Compound & Symmetry & Method & Remark & Result & experiment \\
\hline
MgHg2Se3 & Imm2 & HSE06 & - & calculated minimum direct band gap 0.97 eV & - \\
Zr26IrP27 & Fm-3m & r2SCAN & - & net spin moment 0.00 μB/atom & - \\
BaNb₂O₆ & Pmma & r2SCAN & - & density 5.48 g/cc; energy relative to competing phases 36 meV per atom; energy of cohesion 6.63 eV atom⁻¹ & BaNb2O6 (phase not stated): density 5.44 g/cm³ \\
Ag₂HgGeTe₂Se₂ (100) & C2 & r2SCAN & on (100), next to Ag and Se & dissociative adsorption barrier of gas-phase H₂ (r2SCAN) 1.568 eV; DFT-r2SCAN energy of side-by-side H₂ dissociation products 1.45 eV; H₂ dissociation TS energy (r2SCAN) 1.57 eV & - \\